First-principles data

PET-MAD-S 1.6+D3(BJ) (machine-learned potential) predicts that AsAt3 (No. 148) (remark: without LO-TO splitting) has a highest Γ-point phonon frequency of 191 cm^-1. DFT (PBEsol) predicts that Cs2TiBr5I (No. 107) ((110)-plane biaxial strain: -1%) (remark: without LO-TO splitting) has a highest Γ-point phonon frequency of 254 cm^-1. r2SCAN+D3(BJ) predicts that C3ClN (No. 11) (remark: without LO-TO splitting) has a highest Γ-point phonon frequency of 2319 cm^-1. r2SCAN+D3(BJ) gives TiSnS3Se (No. 6) (under 8 GPa) (remark: without LO-TO splitting) a highest Γ-point phonon frequency of 377 cm^-1. SevenNet-0 (machine-learned potential) gives Ta2TiB6 (No. 191) (remark: without LO-TO splitting) a highest Γ-point phonon frequency of 874 cm^-1. GAM predicts that LuSF (No. 129) (remark: without LO-TO splitting) has a highest Γ-point phonon frequency of 358 cm^-1. r2SCAN meta-GGA gives LaSn2 (No. 141) (remark: without LO-TO splitting) a highest Γ-point phonon frequency of 168 cm^-1. PET-MAD-S 1.6 (machine-learned potential) predicts that CdHg3Te4 (No. 160) (under 0.5 GPa) (remark: without LO-TO splitting) has a highest Γ-point phonon frequency of 149 cm^-1.